DFT results

When BaBrCuO2Sr [R3m, #160] (1/1 SL) is calculated with PBE+D3(BJ), the electron effective mass is 1.00 m0.

When AlAsGaP [P-4m2, #115] (2/2 SL) is calculated with GLLB-SC, the electron effective mass is 0.31 m0.

We ran DFT-PBEsol on CdSSeZn [Pmm2, #25] (3/3 SL) and found that its electron effective mass is 0.11 m0.

We ran DFT-PBE on BaSrZrSnO6 [Pmm2] (2 + 2 superlattice) and found that its electron effective mass is 0.39 m0.

We ran rev-vdW-DF2 on Ge2SSe [Pmc2_1, #26] and found that its electron effective mass is 0.25 m0.

When LiNaTe [P4/nmm, #129] is calculated with DFT-PBEsol (remark: doubtful), the electron effective mass is 0.20 m0.

We ran DFT-PBE on Sr2ZrTiO6 [P4/mmm] (1 + 1 superlattice) (remark: doubtful) and found that its electron effective mass is 0.70 m0.

We ran WC on Cd3ZnS2Te2 [Pm] (remark: doubtful: the gap is so narrow that the bands may be inverted) and found that its electron effective mass is 0.07 m0.

We ran DFT (LDA) on Ag2YInTe4 [I-4] (1 + 1 superlattice) (remark: doubtful) and found that its electron effective mass is 0.19 m0.

When sodium lanthanum titanate [P4/mmm, #123] is calculated with DFT-PBEsol (remark: doubtful), the electron effective mass is 0.60 m0.

We ran DFT-r2SCAN on NbO8Sc2Ta [P2, #3] (1/1 SL) and found that its electron effective mass is 1.75 m0.

We ran DFT-PBEsol on BrCdHO [P6_3mc, #186] and found that its electron effective mass is 0.24 m0.

When CsRbSe [P4/nmm] (1 + 1 superlattice) is calculated with DFT-r2SCAN, the electron effective mass is 0.34 m0.

When MoS2Se2W [P-6m2, #187] (1/1 SL) is calculated with DFT-r2SCAN, the electron effective mass is 0.63 m0.

We ran DFT-PBE on Al2AsB2N2P [P3m1, #156] (1/1 SL) and found that its electron effective mass is 0.27 m0.

When BaHfO6SnSr [F-43m, #216] (1/1 SL) is calculated with MS2, the electron effective mass is 0.35 m0.